DFT results

clean Mo(110), reaction MoO2Cl2 → MoO2Cl* + Cl* at a full inhibitor layer of ethanol (bound by EtOH → C2H5O* + ½ H2; 5.9 per nm²), A = 1.54 nm², P = 10 Pa by transition-state theory on r2SCAN+rVV10 (remark: not checked against measurements; from a constrained structure, not a true saddle; the inhibitors move aside, over an unknown barrier; the top may be a constrained point on the way into the layer; with estimated vibrations) → base-10 logarithm of the reverse rate coefficient in s⁻¹ at 400 °C -3.7, log10 of the probability of reaction per gas-surface collision at 400 °C 0.0
CH2C(CH2)N* on Al-terminated θ-CuAl2(001) by rev-vdW-DF2 (remark: the surface itself rearranges) → net QTAIM charge on the adsorbate -2.35 e, work function change upon adsorption at one adsorbate per 1.46 nm² -0.13 eV, ω_max of the adsorbate (harmonic) 3064 cm^-1
the reaction cyclo[C(CHC)CHCHCHCH]* → CHCHCHCHCCHC* on Ru(10-11) by r2SCAN+rVV10//rev-vdW-DF2 (remark: not checked against measurements) → reaction energy with each species adsorbed separately 0.05 eV
La-substituted wurtzite AlN (16.7% cation-site substitution), film orientation (0001), -2% biaxial strain, single quasi-random Al40La8N48 supercell, mono-domain by DFT-PBEsol (remark: not checked against measurements) → 33 component of the piezoelectric stress tensor e 1.02 C m⁻², 31 component of the piezoelectric stress tensor e -0.73 C m⁻², 15 component of the piezoelectric stress tensor e -0.74 C m⁻², e31,eff of a substrate-clamped thin film -1.08 C m⁻²